DFT results

revTPSS gives trigonal ZrW₃S₇Te [#156] (remark: doubtful: the average over energy may be far from the value at the Fermi level itself, and can even change the other way) an electronic density of states near the Fermi level (within about 0.4 eV) of 0.159 states/eV per atom.